Computed values

Task: estimate the a calculation of effective masses (r2SCAN on HSE06+D3's structure, without spin-orbit coupling) result for rock-salt cadmium(II) sulfide.
Answer: lowest hole effective mass in any crystal direction 0.49 mₑ, highest hole effective mass in any crystal direction 0.49 mₑ, energy separation between the highest and second-highest valence bands at the VBM k-point 0.00 eV, smallest splitting between the lowest and next conduction bands near the conduction band minimum 5.00 eV and minimum VB1–VB2 splitting over states near the VBM 0.00 eV
Experiment gives CdS (P63mc) a hole mass of 0.8 m_e (density-of-states).

Q: What does r2SCAN give for Bi<sub>2</sub>Cu<sub>2</sub>Ti<sub>4</sub>Cs (No. 123)?
A: The average volume per atom is 24 A^3/atom.